SrBiNO5 (space group P1, triclinic), neutral O vacancy (site 6 of 6), 32-atom supercell, referenced to the pure elements
functional: MS-B86bl
remark: doubtful: it includes the strain energy of another functional's geometry
formation energy: 0.79 eV

YScN2 (space group C2), C substituting for N (site 1 of 3), 1 in 24
functional: rev-vdW-DF2
calculated gap between filled and empty levels: 0.000 eV

Sr-Ca-Pt-Al compound SrCaPtAl (space group R3m, rhombohedral), (11-20) surface plane, slab thickness = 8.6 Å
functional: TM
remark: doubtful: it includes the strain energy of another functional's geometry
surface energy: 0.85 J/m²

CsRb3Se12 (space group P1)
functional: PET-OMat-S (machine-learned potential)
transverse speed of sound in a polycrystal: 1.016 km/s
elastic Debye temperature: 101.7 K

Ta2VO6 (tantalum vanadium oxide) (space group P42/mnm, tetragonal)
functional: HSE
remark: not the ground state
calculated widest gap near the Fermi level: 1.279 eV
calculated gap between filled and empty levels: 1.279 eV
largest spin moment on one atom: 2.550 μB

Sr-Ir-Ga-Sn compound SrIr2GaSn (space group P4/nmm, tetragonal)
functional: r²SCAN
lattice constant a: 4.416 Å
lattice constant c: 10.60 Å

ordered PdSe0.75S1.25 (space group P3m1, trigonal)
functional: r2SCAN+D3(BJ)
volume: 18.2 Å³ per atom

BaAlSiF(101) slab (space group P4/nmm, tetragonal), slab thickness = 11.5 Å
functional: HSE
calculated band gap: 0.25 eV

CdHg4Te5 (space group Cm), In substituting for Hg (site 2 of 2), 1 in 12
functional: r²SCAN
lattice constant a: 8.008 Å
lattice constant b: 23.38 Å
lattice constant c: 4.653 Å
mean distance from the doped site to its 4 nearest neighbours: 2.849 Å
change in volume per atom: 1.105 %

YNiSiN (space group P4/nmm, tetragonal)
functional: GGA-PBEsol
elastic constant C33: 336.9 GPa
elastic constant C44: 102.0 GPa
Poisson's ratio (Hill average): 0.287
longitudinal speed of sound in a polycrystal: 6.785 km/s
transverse speed of sound in a polycrystal: 3.706 km/s
elastic Debye temperature: 519.3 K

Ca2CuO3 (space group Immm), Te substituting for Cu, 1 in 5
functional: LDA
density of states within about 0.4 eV of the Fermi level: 0.162 states/eV per atom

La3Au8Al3 (space group P-1), neutral Au vacancy (site 1 of 4), 28-atom cell
functional: GGA-PBEsol
density of states within about 0.4 eV of the Fermi level: 0.544 states/eV per atom

Fe2Pd7 (space group Fmmm)
functional: GGA-PBEsol
density of states within about 0.4 eV of the Fermi level: 0.851 states/eV per atom
spin polarisation near the Fermi level: -38.89 %
largest spin moment on one atom: 3.255 μB

Mn2FeGe (manganese iron germanide), slab model of the (110) surface, thickness of about 8 Å, with substitution of the outermost Mn by Re
functional: GGA-PBEsol
remark: doubtful
density of states within about 0.2 eV of the Fermi level: 0.736 states/eV per atom
spin polarisation near the Fermi level: 29.09 %
largest spin moment on one atom: 2.369 μB

LiBa2RuO6 (space group Fm-3m)
functional: r²SCAN
volume: 13.1 Å³ per atom

ordered ZnS0.375Se0.625 (space group R3m, rhombohedral), P at the S position (site 2 of 3), 1/9 substitution
functional: r2SCAN+D3(BJ)-ATM
calculated widest gap near the Fermi level: 1.844 eV
calculated gap between filled and empty levels: 0.000 eV

Hf-Cu-Zn compound Hf4CuZn3 (space group P4/mmm, tetragonal), neutral Hf vacancy (14-fold site), 32-atom supercell, referenced to the pure elements
functional: r²SCAN
formation energy: 1.99 eV

Al6As5N (space group P31m)
functional: PET-OMAD-S (machine-learned potential)
formation energy: -0.52 eV per atom

ordered WSe1.5Te0.5 (space group P2/m, monoclinic)
functional: PET-OMAD-S+D3(BJ) (machine-learned potential)
bulk modulus: 72 GPa

Cd2SnO4 (cadmium orthostannate) (space group Pbam, orthorhombic), Co at the Cd position, 1/8 substitution
functional: GGA-PBEsol
net spin moment of the cell: 3.062 μB
largest spin moment on one atom: 2.573 μB

ordered LaNiGe0.5Si0.5 (space group P4mm, tetragonal), Cu at the Si position, 1/4 substitution
functional: optB88-vdW
density of states within about 0.4 eV of the Fermi level: 0.778 states/eV per atom

MnAu3, (100) film, about 8 Å thick, with Cu for the outermost Au
functional: HSE
density of states within about 0.2 eV of the Fermi level: 0.311 states/eV per atom
spin polarisation near the Fermi level: -19.73 %
largest spin moment on one atom: 4.565 μB

Hf2V3Rh (space group R-3m), neutral V-on-Rh antisite, 24-atom cell
functional: optB88-vdW
density of states within about 0.4 eV of the Fermi level: 1.179 states/eV per atom

V-Mo compound V8Mo (space group I4/mmm, tetragonal), (101) surface plane, slab thickness = 11.3 Å
functional: N12
work function: 3.54 eV